Within optB86b-vdW, La$_{2}$Ni$_{2}$Sn [P4/mbm] (remark: doubtful: it includes the strain energy of another functional's geometry) is found to have a formation enthalpy of -0.58 eV per atom.
La$_{3}$ZnIn$_{2}$ [P4/mmm] was studied in HSE06 (remark: doubtful: it includes the strain energy of another functional's geometry), where its formation enthalpy equals -0.54 eV per atom.
Within PET-MAD-S 1.6 (machine-learned potential), MgYCu [P-62m] is found to have a formation enthalpy of -0.23 eV per atom.
Cu$_{3}$InSe$_{4}$ [I-42m] was studied in r2SCAN, where its formation enthalpy equals -0.38 eV per atom.
Within r²SCAN+SOC, AuSb$_{2}$S$_{2}$ [P2$_{1}$/m] (remark: doubtful: it includes the strain energy of another functional's geometry) is found to have a formation enthalpy of -0.16 eV per atom.
Within r2SCAN, Sn2Ge2S6SeTe [Cm] is found to have a formation enthalpy of -0.28 eV per atom.
Within SOGGA, Pd$_{2}$Au$_{5}$AgHg [Cm] is found to have a formation enthalpy of -0.08 eV per atom.
Ta$_{3}$Al [Cmcm] was studied in SevenNet-l3i5 (machine-learned potential), where its formation enthalpy equals -0.12 eV per atom. In experiments on Ta3Al (phase not stated), the formation enthalpy is -37.2 kJ/mol, or -0.0964 eV/atom (298 K, Knudsen effusion mass spectrometry).